DFT results

[transition-state theory on HSE06-D3(BJ)//r²SCAN+rVV10] methylated a-SiO₂ slab modeling SiOCH, bearing 2.8 Si-CH₃ groups and 1.4 OH groups per nm², (ethylcyclopentadienyl)(pyrrolyl)ruthenium adsorbed, 10 Pa gas pressure, 1.45 nm² cell (remark: not checked against measurements; one patch of a glass that a learned potential made; the slab may have a lower form): log10 of the equilibrium site occupancy (fraction of sites) by the intact molecule at 250 °C, neglecting reactions = -3.7